Compound, Case, Theory, Remark, Smallest bond length d(Mo–Mo) [Å], Mo-Mo bond length (max) [Å], d(Mo–S_ads) [Å]
clean (110) surface of molybdenum, "surface Mo atom (bonded to 10 Mo, and to S of the adsorbate; level with the adsorbate-free surface's top heavy atom; one of 2 alike) beside intact adsorbed BuSH, 0.89 nm⁻² coverage", r2SCAN+rVV10, "at best metastable, as a reacted form is lower", 2.68, 3.17, 2.42